Q: What does r²SCAN give for Ca3Ag2Au (Cmmm)?
A: The 4d orbital population per Ag atom (occupied states) is 9.9, the E_F-referenced center of mass of the occupied Ag 4d partial DOS is -5.06 eV, the 5d orbital population per Au atom (occupied states) is 9.8 and the E_F-referenced center of mass of the occupied Au 5d partial DOS is -4.72 eV.

Task: estimate the r²SCAN result for La2PdAu2 (C2/m) (remark: metallic, and in good metals electrons carry most of the heat).
Answer: B/G ratio 3.48, P-wave velocity V_P 2.92 km/s, speed of sound (transverse waves) 1.33 km/s, average speed of sound 1.50 km/s, characteristic Debye temperature Θ 153 K and κ_ph,min 0.36 W/m·K

Q: What does r²SCAN give for Fr2Rh3O4 (Fmmm)?
A: The average Bader volume of Fr is 41.7 Å^3, the average Bader volume of Rh is 15.5 Å^3 and the average Bader volume of O is 14.4 Å^3.

Q: What does r²SCAN give for Li4HfTiO6 (C2)?
A: The d_NN(Ti–O) is 1.94 Å, the d_NN(Li–O) is 2.05 Å and the d_NN(Hf–O) is 2.07 Å.

Task: estimate the r²SCAN result for Y5Au4Ga (P4/mmm).
Answer: ε_2 at 3 eV excluding the intraband (Drude) term 8.5 and ε_2 at 5 eV excluding the intraband (Drude) term 6.0

Task: estimate the r²SCAN result for YAg2Zn10 (Fmmm).
Answer: principal EFG component V_zz at the Y site 1.76 ×10²¹ V/m², yttrium electric field gradient (EFG) asymmetry parameter 0.78, principal EFG component V_zz at the Ag site 4.90 ×10²¹ V/m² and silver electric field gradient (EFG) asymmetry parameter 0.47

Task: estimate the r²SCAN result for Ti4RuBi2 (I4/mcm).
Answer: principal EFG component V_zz at the Ti site 2.40 ×10²¹ V/m², titanium electric field gradient (EFG) asymmetry parameter 0.18, magnitude of C_Q(Ti) 14.3 MHz, highest nuclear quadrupole resonance frequency of titanium 3.06 MHz, principal EFG component V_zz at the Ru site -4.71 ×10²¹ V/m² and ruthenium electric field gradient (EFG) asymmetry parameter 0.00

Q: What does r²SCAN give for MgGa (I41/a)?
A: The elastic constant C11 is 91.9 GPa, the elastic constant C12 is 29.1 GPa, the elastic constant C13 is 44.8 GPa, the elastic constant C33 is 96.8 GPa, the elastic constant C44 is 35.2 GPa and the elastic constant C66 is 9.9 GPa.